DFT results

DFT-LDA gives trigonal KNaZn2As2 (space group P-3m1) an electron band mass of 0.06 m_0. HSE06 hybrid DFT gives tetragonal W2IrRu (space group P4/mmm) a formation enthalpy of -0.12 eV/atom. DFT-LDA gives tetragonal BaY2O2 (space group I4/mmm) a formation enthalpy of -2.54 eV/atom. LDA (VWN) predicts that hexagonal ScMnPb (space group P6_3/mmc) has a magnetic moment per atom of 0.85 μ_B/atom. DFT-LDA gives MgTi (space group Cmme) a formation enthalpy of 0.03 eV/atom. GGA-PBEsol predicts that monoclinic LaBiO4 (space group C2/c) has a computed direct band gap of 1.013 eV. GGA-PBEsol gives orthorhombic CdZnGe (space group Cmcm) (remark: doubtful: the cell's symmetry or starting geometry may have kept it from a lower structure) a V/N of 19.6 Å^3/atom. r2SCAN meta-GGA predicts that Hg2MgTe3 (space group Imm2) has an electron band mass of 0.06 m_0.